We ran r2SCANh on ScCd3AlO6 (#160) (P = 16 GPa) and found that its calculated smallest direct gap is 1.837 eV.
We ran DFT-r2SCAN on Ca4Pt2FeNiN2 (#139) and found that its magnetic moment is 0.2 μB/atom.
We ran DFT-HSE06 on K2NaAuO (P4/mmm) and found that its calculated band gap is 1.8 eV.
When SrMgTi2N4 (#99) is calculated with rSCAN, the calculated band gap is 1.2 eV.
When unstrained CdO (phase not stated) is measured, the band gap is 0.84 eV (indirect). We ran rSCAN on CdO (#160) (ε_[0001] = -2%, uniaxial) (remark: doubtful: the gap is so narrow that the bands may be crossed or inverted) and found that its calculated band gap is 0.1 eV.
When Ca3Mg (#221) is calculated with PBEsol+D3(BJ) (remark: doubtful), the mean Fermi velocity is 2.938 10⁵ m/s.
We ran PET-OMat-S (machine-learned potential) on MgHg2SSe2 (#156) and found that its volume is 22 Å³/atom.
We ran DFT-PBEsol on BaGaInS4 (#125) (same cell size and shape as SrGaInS4) and found that its static dielectric constant is 10.
When CuSc2ZrO (#123) is calculated with DFT-PBEsol, the formation energy is -1.3 eV/atom.
When Ba2Zr2AsP (#74) is calculated with DFT-HSE06, the volume is 33 Å³/atom.
We ran DFT-PBEsol on KDyTe2 (R-3m) and found that its density of states within about 0.2 eV of the Fermi level is 1.676 states/eV per atom, its mean Fermi velocity is 0.551 10⁵ m/s, its spin polarisation near the Fermi level is -91.85 %, its largest spin moment on one atom is 4.674 μB, its shear modulus (Hill average) is 15.59 GPa and its Young's modulus (Hill average) is 39.52 GPa.
We ran TM on SrCu4Sb2 (R-3m) (remark: doubtful: the cell isn't fully relaxed) and found that its density of states within about 0.2 eV of the Fermi level is 0.301 states/eV per atom.
We ran DFT-HSE06 on Dy4Pt4BiSb3 (#215) (remark: doubtful: it includes the strain energy of another functional's geometry) and found that its energy of mixing from DyPtSb and DyPtBi in the F-43m structure is -173.5 meV/atom.
When InGa3Al2As6 (#8) is calculated with DFT-r2SCAN, the formation energy is -0.5 eV/atom.
We ran MACE-MPA-0 (machine-learned potential) on MgLa2SiO6 (I4/m) (-2.4% biaxial strain in the (001) plane) and found that its energy relative to the unstrained cell is 14.50 meV/atom and its mean in-plane stress, positive in tension is -8.959 GPa.
When Sr2Al3Sn (#166) is calculated with MACE-MPA-0 (machine-learned potential), the lowest optical phonon at the zone centre (negative if imaginary) is 73.02 cm⁻¹.